r2SCAN+rVV10 run on fluorinated hexagonal wurtzite (P6_3mc) ZnO(10-10) with 11.9 F/nm², top Zn atom (originally bonded to 4 F and 1 O) carrying 1 Cl (the surface has 1 F fewer), in-plane supercell area: 1.34 nm2 (remark: the surface is metastable, as it has a lower form) finished: Bader charge of the Zn atom = 1.37 e, Δz of the Zn atom (positive outward) = 0.04 angstrom, shortest bond length between the Zn atom and the surface = 1.94 angstrom, number of remaining Zn–surface bonds = 4
r2SCAN+rVV10 run on δ-ZnCl2(100), top Zn atom (originally bonded to 4 Cl) carrying 2 NMe3, 1.82 nm² cell (remark: a state may be metastable; includes a rearrangement of the surface) finished: Bader charge of the Zn atom = 1.18 e, Q_Bader(ligands, total) = 0.30 e, Δz of the Zn atom (positive outward) = 1.96 angstrom, shortest bond length between the Zn atom and the surface = 2.26 angstrom, number of remaining Zn–surface bonds = 2
r2SCAN run on sapphire (Al2O3), Zn atom occupying an Al lattice site (ZnAl) finished: Bader charge of the Zn atom in charge state -1 = 1.36 e
r2SCAN run on luzonite Ga0.75Al0.25As in P-43m, cubic, Zn atom occupying an Al lattice site (ZnAl), atomically ordered alloy finished: Bader charge of the Zn atom in charge state -1 = 0.57 e
r2SCAN+rVV10 run on clean GaN(11-20), neutral Zn atom on Ga's site, 1.14 nm² cell finished: Bader charge of the Zn atom (in the top atomic layer) = 1.12 e, Bader charge of the Zn atom (in the second atomic layer) = 1.15 e, Bader charge of the Zn atom (in the third atomic layer) = 1.13 e, Bader charge of the Zn atom (in the fourth atomic layer) = 1.14 e, Bader charge of the Zn atom (in the fifth atomic layer) = 1.14 e
HSE06 run on Zn_Mo point defect in suspended monolayer 2H-MoTe2 (remark: such sites, shapes and spins missed their lab check) finished: net Bader charge of Zn in the -1 charge state = 0.57 e, nearest-neighbour Zn–Te distance in charge state -2 = 2.60 angstrom, net Bader charge of Zn in the -2 charge state = 0.59 e
r2SCAN+rVV10 run on (110) ZnF2, top Zn atom (originally bonded to 5 F) carrying 2 NH3, in-plane supercell area: 1.65 nm2 (remark: a state may be metastable) finished: Bader charge of the Zn atom = 1.42 e, Q_Bader(ligands, total) = 0.27 e, Δz of the Zn atom (positive outward) = 1.21 angstrom, shortest bond length between the Zn atom and the surface = 2.05 angstrom, number of remaining Zn–surface bonds = 3
r2SCAN run on α-Si3N4 in P31c, trigonal, interstitial Zn atom (Zn_i) (remark: the guest may have taken a host atom's site) finished: Bader charge of the Zn atom in charge state -3 = 1.16 e, Bader charge of the Zn atom in charge state -4 = 1.05 e
r2SCAN run on GaP, Zn atom occupying a Ga lattice site (ZnGa) finished: Bader charge of the Zn atom in charge state -1 = 0.65 e
r2SCAN run on B4C in Cm, monoclinic, interstitial Zn atom (Zn_i) finished: Bader charge of the Zn atom in charge state +2 = 0.95 e, Bader charge of the Zn atom in charge state 0 = 0.97 e, Bader charge of the Zn atom in charge state -2 = 0.91 e
r2SCAN run on tetragonal PbTiO3 in P4mm, Zn on Pb's site finished: Bader charge of the Zn atom in charge state 0 = 1.34 e
r2SCAN+rVV10 run on InP, Zn atom occupying an In lattice site (ZnIn) finished: Bader charge of the Zn atom in charge state -1 = 0.69 e
r2SCAN run on cubic boron arsenide, substitutional Zn impurity at the B site finished: Bader charge of the Zn atom in charge state 0 = 0.41 e, Bader charge of the Zn atom in charge state -1 = 0.40 e
r2SCAN+rVV10 run on 2H-MoS2 in P63/mmc, interstitial Zn finished: Bader charge of the Zn atom in charge state +2 = 1.08 e, Bader charge of the Zn atom in charge state +1 = 0.94 e, Bader charge of the Zn atom in charge state 0 = 0.82 e
r2SCAN run on cubic SrTiO3 in Pm-3m, Zn on Sr's site finished: Bader charge of the Zn atom in charge state +2 = 1.36 e, Bader charge of the Zn atom in charge state 0 = 1.35 e
r2SCAN run on Cu2O in Pn-3m, interstitial Zn (remark: the guest may have taken a host atom's site) finished: Bader charge of the Zn atom in charge state +2 = 0.92 e